First-principles data

According to HSE06, a SrSbAsO6(11-20) slab [P312, #149] (7.7 Å film) has a calculated band gap of 4.12 eV. At the HSE06 level, rocksaline MgWN2 shows a calculated band gap of 1.62 eV.